Calculated properties

According to r2SCAN+rVV10, WOCl4 adsorbate on the clean (0001) surface of ruthenium (coverage 0.99 per nm², reacted: split into WOCl3 (on Ru) and Cl (on Ru), 1 W-Cl bond opened) has a shortest bond length between an W atom of the adsorbate and an Ru atom of the surface of 2.44 angstrom, a shortest bond length between an Cl atom of the adsorbate and an Ru atom of the surface of 2.41 angstrom and a shortest bond length between an O atom of the adsorbate and an Ru atom of the surface of 2.11 angstrom.